Crystal & Symmetry & System & Theory & Remark & Result \\
\hline
zinc-blende InP & F-43m & Cd on In's site next to interstitial H, charge 0, atom: P with 1 Cd at 2.48 Å and 3 In at 2.54 to 2.55 Å, 2.5 Å from the defect & HSE06 ΔSCF on r2SCAN geometries & such values missed their lab check, which had only other elements; one k-point can split like atoms by about 0.3 eV & P 2p XPS chemical shift relative to the defect-free host -0.17 eV \\
4H-SiC & - & phosphorus-magnesium pair (P$_{\mathrm{Si}}$–Mg$_{\mathrm{Si}}$), 4H polytype, charge -1, on the Si site with 4 C at 1.88 to 1.89 Å, atom: P with 4 C at 1.73 to 1.84 Å, part of the defect & r2SCAN ΔSCF & such values missed their lab check, which had only other elements & ΔE$_B$(P 2p) relative to P_Si (q = +1) -0.96 eV; P 2p BE shift due to initial-state effects, relative to the P-on-Si defect at q = +1 -0.98 eV; core-hole screening contribution to the P 2p binding-energy shift with respect to substitutional P_Si with charge +1 0.02 eV \\